| compound | case | method | remark | result |
|---|---|---|---|---|
| non-crystalline Si3N4 with 4.3 surface NH2 and 4.3 surface NH per square nanometer | MoO2Cl2 adsorbed on a full inhibitor layer of butyltrihydroxysilane (bound by Si(nBu)(OH)3 + NH2* → SiC4H11O3* + NH3; 3.4 per nm²), less one molecule per cell,, surface cell area 1.16 nm², p = 10 Pa | transition-state theory on HSE06-D3(BJ)//r2SCAN+rVV10 | not checked against measurements; one patch of a glass that a learned potential made; the reference layer relaxed to a lower form; the slab has a lower form; with estimated vibrations | log10 of the equilibrium fractional coverage by the intact molecule at 400 °C, ignoring reactions -3.9 |
| non-crystalline SiO2 with 4.1 surface OH groups per square nanometer | methoxo(methyl)bis(methylcyclopentadienyl)hafnium adsorbed on a full inhibitor layer of acetic acid (bound by AcOH + OH* → C2H3O2* + H2O; 3.4 per nm²), surface cell area 1.45 nm², p = 10 Pa | transition-state theory on ωB97M-V//r2SCAN+rVV10 | not checked against measurements; one patch of a glass that a learned potential made; the slab has a lower form; with estimated vibrations | log10 of the equilibrium fractional coverage by the intact molecule at 250 °C, ignoring reactions -6.4 |
| W(110) (clean surface) | bis(tert-butylimido)bis(dimethylamido)molybdenum adsorbed on a full inhibitor layer of acetylacetone (enol) (bound by Hacac → C5H7O2* + ½ H2; 2.7 per nm²), surface cell area 1.48 nm², p = 10 Pa | transition-state theory on rev-vdW-DF2//r2SCAN+rVV10 | not checked against measurements; with estimated vibrations | log10 of the equilibrium fractional coverage by the intact molecule at 250 °C, ignoring reactions -9.7 |